Calculated properties

Q: What does GGA-PBEsol give for Ni4K2Te3Se (space group Amm2)?
A: The formation energy per atom is -0.42 eV/atom.

Task: estimate the PET-OMAD-S (machine-learned potential) result for Ba2Li4AsP3 (space group Amm2).
Answer: formation energy per atom -0.88 eV/atom

Task: estimate the PET-OMat-S (machine-learned potential) result for InAgTeSe (space group Pc).
Answer: formation energy per atom -0.36 eV/atom

Q: What does GGA-PBEsol give for HgAg2GeSOTe2 (space group P1)?
A: The formation energy per atom is -0.24 eV/atom.

Task: estimate the vdW-DF2 result for Hf4ZrS8Te2 (space group C2/m) (remark: doubtful: it includes the strain energy of another functional's geometry).
Answer: formation energy per atom -1.58 eV/atom

Task: estimate the r2SCAN+SOC result for In2AuPt2La3Mg (space group Amm2) (remark: doubtful: it includes the strain energy of another functional's geometry).
Answer: formation energy per atom -0.98 eV/atom

Task: estimate the r2SCAN+D3(BJ) result for PdAu2In (space group I-4m2).
Answer: formation energy per atom -0.31 eV/atom

Task: estimate the PET-OMat-S+D3(BJ) (machine-learned potential) result for Ga4Se4TeS (space group Pmm2).
Answer: formation energy per atom -0.52 eV/atom

Q: What does WC give for PoSe3 (space group Im-3m)?
A: The formation energy per atom is 0.07 eV/atom.

Task: estimate the r²SCAN result for Sn2Sr4SbP3 (space group Cm).
Answer: formation energy per atom -0.93 eV/atom

Task: estimate the mBEEF result for PtIrRaSe5O (space group P1) (remark: doubtful: it includes the strain energy of another functional's geometry).
Answer: formation energy per atom -0.62 eV/atom

Task: estimate the optPBE-vdW result for TiHf3S2Se6 (space group C2/m) (remark: doubtful: it includes the strain energy of another functional's geometry).
Answer: formation energy per atom -1.39 eV/atom

Q: What does GGA-PBEsol give for TiHfSi (space group P4/nmm)?
A: The formation energy per atom is -0.79 eV/atom.

Q: What does HSE give for PtSnHfS6 (space group P312) (remark: doubtful: it includes the strain energy of another functional's geometry)?
A: The formation energy per atom is -0.82 eV/atom.

Q: What does GGA-PBEsol give for Cd2STe (space group Pmn21)?
A: The formation energy per atom is -0.49 eV/atom.

Task: estimate the HSE result for BaCu4As2 (space group R-3m) (remark: doubtful: it includes the strain energy of another functional's geometry).
Answer: formation energy per atom -0.45 eV/atom